r2SCAN + transition-state theory gives H_i in low-density a-InGaZnO4 (ρ = 5.53 g/cm³) (site mean) (remark: a learned potential made the glass; not checked against measurements) a log10 of the lowest-barrier hop's rate per second (charge +1, the proton moves to another O, at 100 °C) of 5.2, a log10 of the lowest-barrier hop's rate per second (charge +1, the proton moves to another O, at 250 °C) of 7.4 and a log10 of the lowest-barrier hop's rate per second (charge +1, the proton moves to another O, at 400 °C) of 8.5.